DFT results

We ran DFT-r2SCAN on Ta2Nb3 (C2/m, No. 12) and found that its ε_1 at 633 nm is -2.7 and its imaginary dielectric function ε_2(633 nm) is 12.